{"compound": "clean W(110)", "system": "C atom (bonded to H and 2 C, and to W of the surface) of intact adsorbed acetylacetone (enol), coverage 0.88 per nm²", "method": "PBEsol ΔSCF on r2SCAN+rVV10 geometries", "remark": "not checked against measurements", "core-level C 1s binding-energy shift (relative to C bonded to H and 2 C in gaseous Hacac, after adding the adsorbate-free surface's work function) [eV]": -1.10}